Calculated properties

formula & symmetry & functional & ΔE$_f$ [eV/atom] \\
\hline
orthorhombic BeSiN2 & Pna21 & r²SCAN+rVV10 & -1.46 \\
ThTe$_5$ & Cmcm, orthorhombic & rev-vdW-DF2 & -0.56 \\
LiBiCl$_4$ & Cmmm, orthorhombic & r²SCAN+rVV10 & -1.49 \\
Mg$_3$Al$_2$Se$_6$ & R-3m, rhombohedral & r2SCAN & -1.26 \\